Computed values

Compound & Space group & System & Method & Remark & Result & observed \\
\hline
orthorhombic Ge2 S1 Se1 & #26 & 2D sheet, thickness 1 layer & HSE06@PBE & - & EA 3.08 eV & - \\
orthorhombic As1 Ga3 P2 & #44 & (100)-oriented surface, 7.8 Å thick film & DFT (PBEsol) & - & EA 4.17 eV & - \\
LiNbO3-type LiTaO3 & - & (11-20)-oriented surface, 5.2 Å thick film & DFT (r2SCAN) & - & IP 6.63 eV & - \\
Fe3Co5 & Amm2 & - & PET-OMat-S (machine-learned potential) & - & formation enthalpy 0.05 eV per atom & - \\
cubic C & #227 & (110)-oriented surface, film thickness: 12.6 Å, termination: H & DFT (PBE) & - & film thickness t between the outermost non-hydrogen atom centers 11.32 angstrom; smallest separation between two non-hydrogen atoms 1.524 angstrom & - \\
monoclinic Ni1 P1 S3 & #12 & - & r2SCAN+rVV10 & not the ground state & magnetization M 0.40 μ_B/atom & - \\
monoclinic S1 Te1 W1 & #8 & 2D sheet, thickness 1 layer & DFT (LDA) & doubtful & IP 5.59 eV & - \\
monoclinic Co8 Nb3 & #12 & - & MACE-MPA-0 (machine-learned potential) & - & cell volume per atom 12.7 Å³ per atom & - \\
WIrO4 & P21/c & - & DFT (PBE) & - & average DOS within approximately ±0.4 eV of the Fermi level 0.406 states/eV per atom; G_VRH 88.23 GPa; Hill-averaged Young's modulus 236.0 GPa & - \\
monoclinic Ge1 Sn1 Te2 & #8 & (010)-oriented surface, 6.4 Å thick film & DFT (LDA) & - & EA 4.25 eV & - \\
hexagonal Ga1 In1 Se2 & #186 & 2D sheet, thickness of 2 layers & PET-MAD-S 1.6+D3(BJ) (machine-learned potential) & - & cleavage energy Ecl 0.31 J m-2 & - \\
WSeTe & R3m & - & PBE+D3(BJ) & - & calculated band-gap energy 0.74 eV & - \\
monoclinic NaOH & - & (010)-oriented surface, 11.8 Å thick film & HSE06@PBE & - & EA 1.31 eV & - \\
monoclinic Al6 As4 P1 Sb1 & #8 & - & DFT (PBEsol) & - & electron effective mass 0.16 m_e & - \\
Co & - & (111) thin film, ~8 Å thick, outermost Co replaced by Rh & MS2 & - & calculated band-gap energy 0.00 eV & - \\
rhombohedral S1 Se1 Zn2 & #160 & sulfur-site arsenic, substituted fraction x = 1/7 & PET-OMat-S (machine-learned potential) & - & substitution energy 1.91 eV & - \\
trigonal Mg1 O4 Zn3 & #156 & neutral magnesium self-interstitial, (0001) biaxial strain ε = -2%, 32-atom cell, relative to the pure elements & DFT (PBEsol) & - & ΔEf 1.41 eV & - \\
monoclinic Ge1 Mo1 Si5 W2 & #8 & (010)-oriented surface, 9.1 Å thick film & DFT (PBE) & doubtful: it includes the strain energy of another functional's geometry & surface formation energy 2.15 J m-2 & - \\
B4N3P & Cm & (010) surface, 6.8 Å film & HSE06@PBE & - & IP 6.40 eV & - \\
monoclinic Al1 Ga2 In1 P4 & #8 & neutral vacant gallium site (site 1 of 2), simulation box of 32 atoms & DFT (PBEsol) & doubtful & net magnetic moment of the simulation cell (spin only) 0.095 μ_B; maximum atom-resolved spin moment 0.011 μ_B & - \\
Bi1 Sb1 Se1 Te2 & - & neutral vacant tellurium site (next to 3 Sb) in a sheet, simulation box of 35 atoms & PBE+D3(BJ) & - & IP 4.68 eV & - \\
hexagonal Mg3 Sn1 & #194 & (0001)-oriented surface, 15.6 Å thick film & PET-OMat-S (machine-learned potential) & - & surface formation energy 0.49 J m-2 & - \\
rock-salt LiBr & Fm-3m & (001) surface, 8.3 Å film & HSE06@PBE & - & calculated band-gap energy 5.93 eV & bulk LiBr (rock salt, Fm-3m): band gap = 7.6 eV (mostly low-temperature values) \\
rhombohedral Co3 Ni2 Si10 & #166 & nickel-site gold, x_Au = 25% & DFT (r2SCAN) & - & a-axis lattice constant 3.778 angstrom; c-axis lattice parameter 47.66 angstrom; average distance from the dopant site to its 8 nearest neighbors 2.596 angstrom; ΔV_atom/V_atom 3.610 % & - \\
rhombohedral Ga1 In1 O4 Zn1 & #160 & - & PBE+D3(BJ) & doubtful: it includes the strain energy of another functional's geometry & formation enthalpy -1.69 eV per atom & - \\
monoclinic C3 Ge1 Si6 Sn2 & #8 & - & DFT (PBE) & - & formation enthalpy 0.36 eV per atom & - \\
Hf3ZrO8 & P1 & - & MACE-MPA-0+D3(BJ) (machine-learned potential) & - & bulk elastic modulus 215 GPa & - \\
rhombohedral Al3 Ga1 Sb4 & #160 & (11-20)-oriented surface, 11.0 Å thick film & DFT (PBE) & - & calculated min. direct gap 0.821 eV & - \\
orthorhombic Ba5 Cd1 O6 & #47 & - & PBE+D3 & - & electron effective mass 0.45 m_e & - \\
TaNb2N3 & P-6m2 & W substituting for Nb, 1 in 8 & DFT (r2SCAN) & doubtful: the average over energy may be far from the value at the Fermi level itself, and can even change the other way & average DOS within approximately ±0.4 eV of the Fermi level 0.088 states/eV per atom & - \\
SnGeSe2 & Pmc21 & sheet, 2 layers & DFT (PBEsol) & doubtful & IP 4.78 eV & - \\
monoclinic Mo5 W2 & #12 & (110)-oriented surface, 8.7 Å thick film & DFT (PBE) & - & surface formation energy 3.10 J m-2 & - \\